Simulation summary

TiW<sub>2</sub>NbSi<sub>4</sub> [Pmm2, no. 25] (+2% uniaxial strain along [010]) was studied in PBEsol, where its density of states within about 0.2 eV of the Fermi level equals 0.446 states/eV per atom, its energy relative to the unstrained cell equals 4.564 meV/atom and its uniaxial stress, positive in tension equals 5.172 GPa.
Within r2SCAN, BaHg [Pm-3m, no. 221] (+2% biaxial strain in the (001) plane) (remark: doubtful) is found to have an energy relative to the unstrained cell of 4.501 meV/atom.